Simulation summary

Calculations on an O atom (neighbours Ga at 1.90 Å (which has 4 O), Zn at 2.20 Å (4 O), In at 2.24 Å (6 O), In at 2.25 Å (5 O)) in amorphous In-Ga-Zn oxide (In:Ga:Zn = 1:1:2) (defect-free, quenched sample 7, 1 eV broadening, energy scale calibrated to ZnO's measured peak) with r²SCAN with half a core hole (remark: not checked against measurements; a learned potential made the glass) yield an O K-edge XAS peak cross-section (1st of 2 peaks) of 1.36 Mb and a σ_abs at O K-edge peak 2 of 2 of 0.65 Mb.
With DD-r²SCAN, we obtain for P on Ge's site next to Sb on Ge's site in diamond-cubic Ge in Fd-3m (net spin 1 μB at charge +1 and 0 μB at charge 0) (remark: one charge is never the lowest (negative U); it has rearranged away from the named sites; the pair isn't bound at some charges) a (+/0) thermodynamic transition level above the valence band edge of 0.32 eV and a donor ionization energy (+/0) of 0.38 eV.
Calculations on the conversion of HF + B(NH2)2(NHB(NH2)2) to BF(NH2)2 + B(NH2)3 in water (undissociated molecules at 1 mol/L in pure water, no explicit solvent) with DLPNO-CCSD(T)/CBS//B3LYP-D4 plus ωB97M-V/SMD solvation (remark: checked against only a few measurements; the continuum hydrates HF too weakly) yield a Gibbs free energy change for the reaction at 25 °C of -65.5 kJ/mol.
With hybrid DFT (HSE06), we obtain for gallium-site beryllium in beta-gallium sesquioxide in No. 12 (charge 0, spin 1/2, on the Ga site with 4 O at a mean 1.84 Å, about Cs symmetry, nucleus: Ga with 6 O at 1.94 to 2.09 Å, 4.19 Å from the atom with the most spin, mean of 2 alike) (remark: the isotropic part lacks core polarization) an isotropic hf interaction constant a of ⁶⁹Ga of -3.09 MHz and a Ga-69 dipolar hyperfine constant A_dip (A∥ = A_iso + 2A_dip) of 0.22 MHz.